First-principles data

Q: What does r²SCAN+rVV10 give for La2O(CN2)2 [Pm, monoclinic]?
A: The ΔE_f is -1.4 eV/atom.